Computed values

| formula | space group | functional | result |
|---|---|---|---|
| RbNi(SeO4)2 | R-3, rhombohedral | r2SCAN+U | m* of holes parallel to the (001) plane 11 mₑ; hole eff. mass (c direction) 16 mₑ |
| LaRhPtGa2 | P4/nmm, tetragonal | r²SCAN | worst-axis ρ0λ 32.0 ×10⁻¹⁶ Ω m² |
| Ni5GaTe2 | I4/mmm | r2SCAN+rVV10 | plasma frequency ωp 3.11 eV; vF,rms 4.14 ×10⁵ m/s; ρ0 × λ 21.9 ×10⁻¹⁶ Ω m²; lowest free-carrier plasma energy 1.51 eV; highest plasma frequency ωp in any direction 3.66 eV; resistivity scaling figure of merit ρλ for the best axis 15.7 ×10⁻¹⁶ Ω m² |
| NaY(PO4)F | C2/m | r2SCAN shifted to the HSE06 gap | static index of refraction (electronic only) 1.64; electronic dielectric constant 2.69; RI at 589 nm 1.65; zero-frequency electronic birefringence Δn(0) 0.024; birefringence (λ = 589 nm) 0.025; Abbe value 72 |
| Zr2TiNi2Pd2As4 | Pm, monoclinic | r²SCAN | worst-axis ρ0λ 115 ×10⁻¹⁶ Ω m² |
| PtCu2Au | P4/mmm, tetragonal | r²SCAN | Vzz at the Cu nucleus -0.32 ×10²¹ V/m²; Cu-site field-gradient asymmetry parameter 0.00; size of the Cu NMR quadrupolar coupling CQ 1.68 MHz; highest nuclear quadrupole resonance frequency of copper 0.840 MHz |
| Ca3MnFe2O8 | P21, monoclinic | HSE | calculated minimum direct energy gap 3.07 eV |
| LaYAl2 | Amm2, orthorhombic | r²SCAN | volume per atom 28 Å³/atom |